Q: What does one-shot HSE06 on r2SCAN+rVV10 orbitals and geometries give for a free-standing (101)-oriented anatase TiO2 film (I41/amd, 6 cation layers thick) (2×1, bare film, 2 substitutional N on O sites and 1 O vacancy in each 39 Å² cell, dopants in the surface-most cation layer) (remark: the same calculation in r2SCAN+rVV10 missed its lab check)?
A: The E_seg relative to the film center (negative favors segregation) is -0.050 eV per N.